- tetragonal AcTl$_{2}$O (P4/nmm): r2SCAN+rVV10 volume 25.9 A^3/atom
- monoclinic AgPO$_{2}$F$_{2}$ (C2/c): r²SCAN energy above the convex hull 0.0 meV/atom, energy of cohesion 4.35 eV/atom, calculated density 3.68 g/cm³
- tetragonal SrPt$_{2}$Zn$_{9}$ (I4$_{1}$/amd): r²SCAN density of electronic states at ε$_{F}$ 0.51 per eV per atom
- TaRuAs (Pnma): r²SCAN average interband dielectric loss factor ε″ over the 800–2500 nm band 34